r2SCAN+rVV10 gives a freestanding HfO$_{2}$ membrane with (101) faces and 5 cation layers, derived from the tetragonal P42/nmc polymorph (NH$_{3}$ adsorbed on both surfaces at 3 per 45 Å² each, indexed to lattice parameters 3.6, 3.6 and 5.2 Å) (remark: not checked against measurements; it may have no barrier to the lower form; only metastable) a mean cation–NH$_{3}$ bond distance for 1-fold coordinated NH$_{3}$ at the surface of 2.38 Å, an average Bader charge of surface NH$_{3}$ bonded to 1 cation of 0.03 e, an avg. bond length of surface O (CN = 2) of 2.04 Å, a mean Bader charge of 2-coordinate oxygen at the surface of -1.30 e, an avg. bond length of surface O (CN = 3) of 2.11 Å and a mean Bader charge of 3-coordinate oxygen at the surface of -1.33 e. LAK on r2SCAN geometries gives an O atom (neighbours Zn at 1.94 Å (which has 4 O), Zn at 2.07 Å (4 O), Zn at 2.10 Å (4 O), In at 2.18 Å (4 O); 1.91 Å from the defect) at an O vacancy holding one H (charge -1; as H on metal; the missing O was bonded to 4 Zn; nearest metals Zn at 1.9 Å, Zn at 2.1 Å, Zn at 2.1 Å, Zn at 2.8 Å and Zn at 3.0 Å) in amorphous mixed oxide of indium, gallium and zinc in the atomic proportions 1:1:4 (remark: such values missed their lab check; a learned potential made the glass; it may ionize in a larger cell; metals trap two of the electrons, and in HSE06 such forms are almost never as stable as charge +1; the sign means little, as η is near 1) a ¹⁷O quadrupole coupling constant (C_Q) of -2.91 MHz and an EFG asymmetry parameter η of 0.96. HSE06 on r2SCAN geometries gives an O atom (bonded to 3 In and 1 Ga at 1.88 to 2.54 Å) in am-InGaZnO$_{4}$ (undefected host, quenched structure no. 2) (remark: such values missed their lab check; a learned potential made the glass) a ¹⁷O quadrupole coupling constant (C_Q) of 3.84 MHz. ωB97M-V/SMD//B3LYP-D4 gives aqueous GeF3-H (before any attack on the bond shown by the dash) a Ge(central)–H(leaving) Wiberg index of 0.90, an intrinsic atomic orbital partial charge on the central germanium atom of 1.72 e, a leaving H atom charge (IAO) of -0.04 e, a highest occupied molecular orbital (HOMO) energy of -13.341 eV and an ε$_{LUMO}$ (orbital may be diffuse) of 0.896 eV. BEEF-vdW on rescaled rev-vdW-DF2 geometries predicts that substitutional Ge at the W site 5.1 Å below the Si-terminated (112) surface of tetragonal WSi$_{2}$ (remark: the same calculation in rev-vdW-DF2 missed its lab check on pure metals) has an energy to replace one tungsten atom with germanium using the elemental solids as reservoirs of 4.11 eV. PW6B95-D3(BJ)//ωB97X-D3(BJ) gives the post-reactive complex for SnCl$_{4}$ + Al(C$_{2}$H$_{5}$)$_{3}$ → Sn(C$_{2}$H$_{5}$)Cl$_{3}$ + Al(C$_{2}$H$_{5}$)$_{2}$Cl (ligand exchange, gas phase) (in the singlet electronic state) (remark: not checked against measurements) a 298 K enthalpy referenced to the isolated reactants of -179.1 kJ/mol. r2SCAN+rVV10 gives one Ar atom in SiO$_{2}$ in non-crystalline form (at rest in the lowest-energy site of one cell, centered 3.56 Å from the nearest atom of the pristine glass, shortest contact Ar–O 3.56 Å) (remark: a learned potential made the glass) a net Bader charge of the argon atom of 0.00 e, a greatest distance moved by any atom of the glass of 0.00 Å and a deformation energy of the glass of 0.00 eV. r2SCAN on r2SCAN+rVV10 geometries predicts that a vacuum-separated ZrO$_{2}$ (110) slab containing 8 cation layers and constructed from the monoclinic structure (space group P21/c) (ε$_{xx}$ = ε$_{yy}$ = +3%, clean slab) (remark: not checked against measurements) has a γ$_{surf}$ (mean of both faces, relative to the equally strained crystal) of 1.4 J/m2, an energy above the unstrained bulk P21/c phase of 495.3 meV per cation, an energy of the equally strained parent crystal relative to the unstrained bulk monoclinic (P21/c) phase of 48.9 meV per cation and a size of the vacuum-level shift from one face to the other of 0.00 eV. ωB97M-V//ωB97X-D3(BJ) predicts that gaseous YCl⁻ (anion of: yttrium monochloride) has a ground-state spin multiplicity (2S + 1) of 2. ωB97X-D3(BJ) predicts that gaseous Si(NH2)(NMe2) (name: amido(dimethylamido)silicon) has a ZPE of 2.984 eV. ωB97X-D3(BJ) predicts that gaseous CHCl3⁺ (doublet, cation of: trichloromethane) has a net Hirshfeld charge on the C atom of 0.07 e, a net Hirshfeld charge on the H atom of 0.12 e, a minimum Hirshfeld charge on a single Cl atom of 0.15 e, a highest net charge on an individual chlorine atom from Hirshfeld population analysis of 0.33 e, a Hirshfeld spin density on C of 0.02 and a Hirshfeld spin density on H of 0.00. LC-ωPBE-D3(BJ)/SMD//B3LYP-D4 with no outer waters gives the aqueous equilibrium [SnF(H2O)5]³⁺ + F⁻ ⇌ [SnF2(H2O)4]²⁺ + H2O (remark: the same calculation in ωB97M-V/SMD missed its lab check; the method's mean absolute error on like measurements is 8.8 log units) a log10 of the stability constant at 25 °C of 28.1.